formula  symmetry  case  method  remark  γ_surf [J m-2]
orthorhombic NiAlSi (nickel aluminum silicide)  Cmce  (201)-oriented surface, nonmagnetic calculation  DFT (r2SCAN)  -  1.56
rhombohedral Na3LiC2N4  R-3  (01-12)-oriented surface  DFT (r2SCAN)  -  0.41
tetragonal In3AuPt2Zr3Li2  I-4m2  (116)-oriented surface  DFT (r2SCAN)  -  1.66
hexagonal Co3Mn3Ge2P  P-62m  (10-10)-oriented surface  DFT (r2SCAN)  -  1.71
antifluorite Mg2Ge  Fm-3m  (331) surface  DFT (r2SCAN)  -  0.83
Li2PtSb  F-43m  (110) surface  DFT (r2SCAN)  -  0.73
La13Bi11O24Se12  Amm2  (011) surface  DFT (r2SCAN)  -  0.68
cubic WMo2Tc intermetallic  Fm-3m  (221)-oriented surface  DFT (r2SCAN)  -  3.17
rhombohedral Cu3Au3Ta2Te8 (copper gold tantalum telluride)  R3m  (11-20)-oriented surface  DFT (r2SCAN)  -  0.45
CuAl2-type NiTa2  I4/mcm  (110)-oriented surface, nonmagnetic calculation  DFT (r2SCAN)  -  2.96
orthorhombic B6As2P  Fddd  (001)-oriented surface  r2SCAN+rVV10  -  0.22
rhombohedral YNa4Sb3Se8  R-3m  (10-14)-oriented surface  DFT (r2SCAN)  -  0.34
orthorhombic Cu2Se3 (copper selenide)  Fdd2  (101)-oriented surface  r2SCAN+rVV10  perhaps lowered by a distortion  0.24
monoclinic ScTiB2O6  P2/c  (11-2)-oriented surface  DFT (r2SCAN)  -  0.93
rhombohedral Sb8Se3  R-3m  (01-18)-oriented surface  r2SCAN+D4  perhaps lowered by a distortion  0.46
tetragonal MgRhIn intermetallic  P42/mmc  (112)-oriented surface  DFT (r2SCAN)  -  1.22